Simulation summary

We ran r²SCAN+rVV10 on a (101) slab of Ru2LaP2 (space group I4/mmm) (t_film = 11.3 Å) and found that its work function φ is 4.7 eV.